DFT results

With RPBE + defect scattering theory, we obtain for a Si$_{Ru}$ center in ruthenium metal (Ru) (#194) a Tr(Δρ$_0$)/(3c) (c → 0) of 7.65 μΩ cm per at.%.
With HSE06, we obtain for an Ag$_{Si}$ center in beta-silicon nitride (#176) (minimum-energy configuration at every charge state) (remark: the supercell may bias an open shell's anisotropy; not checked against measurements) a sensitivity of the defect formation energy to biaxial tensile strain in the (001) plane, charge state -1, electron chemical potential at the VBM of -221 meV/%, a lowest slope of formation energy vs. tensile strain among defect orientations, uniaxial stress along [100], charge -1, Fermi level at the valence band maximum of -96 meV/% and a max ∂E$_{form}$/∂ε for [100] uniaxial stress, tension positive, maximum taken over orientations, charge state q = -1, ε$_F$ = VBM of -12 meV/%.
With r2SCAN + Boltzmann transport with a constant mean free path, we obtain for antiperovskite La$_3$InC (geometry optimized at the r²SCAN level) (remark: this method missed its lab check; the bands' parts of the mean Hall coefficient nearly cancel, so unequal scattering could change even its sign) a n$_H$(295 K) from the magnitude of the mean Hall coefficient of 1.09 ×10²² cm⁻³ and a Hall mobility per nm of mean free path at 295 K of 1.50 cm² V⁻¹ s⁻¹.
With r2SCAN, we obtain for an O atom (bonded to 1 In, 1 Ga and 2 Zn; 3.34 Å from the defect) at interstitial H (charge +1; as a hydroxyl; nearest metals In at 2.6 Å, In at 2.6 Å, Ga at 2.8 Å, Zn at 3.1 Å and In at 3.1 Å) in amorphous InGaZnO4 of low density (5.53 g/cm³) (remark: such values missed their lab check; a learned potential made the glass; includes a lasting rearrangement of the glass) a NQCC C_Q for ¹⁷O of 1.38 MHz and a quadrupole asymmetry parameter η of 0.74.
Calculations on a Mg$_{Ga}$ center in gallium(III) phosphide (GaP) with r2SCAN yield a Q$_{Bader}$(Mg), q = -1 of 1.61 e.
With r2SCAN on r2SCAN+rVV10 geometries, we obtain for reacted InMe3 (split into CH3In (on Ta) and 2 × CH3 (on Ta)) on uncovered, distorted (100) face of TaN in its cubic phase (coverage = 0.65/nm2) (remark: the thin slab distorts; the surface is metastable, as it has a lower form; other products may be lower) a surface work function in the presence of the adsorbate of 3.29 eV.
With RPBE//rev-vdW-DF2, we obtain for the surface reaction SiBr$_3$_ads → SiBr$_2$_ads + Br_ads on single-crystal Mo(111) an E$_a$ from the adsorbed reactant of 0.12 eV.
With optB88-vdW//rev-vdW-DF2, we obtain for the OCHCHCO adsorbate on Co(0001) (remark: the same calculation in rev-vdW-DF2 missed its lab check on binding energies) a ΔG$_{ads}$ (harmonic approximation, 200 °C, 10 Pa) of -0.56 eV, a ΔG$_{ads}$ (harmonic approximation, 300 °C, 10 Pa) of -0.25 eV and a ΔG$_{ads}$ (harmonic approximation, 400 °C, 10 Pa) of 0.04 eV.